Calculated properties

RPBE on r2SCAN geometries run on Be on Nb's site in amorphous NbN, mean over sites (remark: not checked against measurements; a learned potential made the glass; some hops end in hardly any well; sites were chosen for an easy hop of the host's atom) finished: migration barrier into a neighboring Nb vacancy = 0.79 eV